First-principles data

* Ba3Lu2O7 in I4/mmm, +1% biaxial strain in the (110) plane: hybrid DFT (HSE06) volume per atom 17.1 A^3/atom
* Cs2YSbTe4 in P2/m: HLE17 computed smallest direct gap 1.630 eV
* VNb4 in C2/m, #12: DFT (r2SCAN) mean distance between the vanadium site and the 14 closest atoms 2.974 Å
* Ca2Pt3Cu in R-3m, #166: DFT (LDA) volume per atom 17.2 A^3/atom
* InGaN2 in P3m1, #156, uniaxially strained by -1% along [0001]: GFN1-xTB (tight binding) total energy per atom referenced to zero strain 0.661 meV atom⁻¹, applied uniaxial stress (σ > 0 for tension) -1.378 GPa
* Rb2TlInBr4 in P2/m, #10: DFT (r2SCAN) (remark: without LO-TO splitting) highest-frequency Γ mode without LO–TO splitting 92 cm-1
* MgSiO3 in R32, #155: TASK average electron effective mass 0.43 m0
* Rh4Zn3Al in I4/mmm, #139: optPBE-vdW (remark: without LO-TO splitting) highest-frequency Γ mode without LO–TO splitting 291 cm-1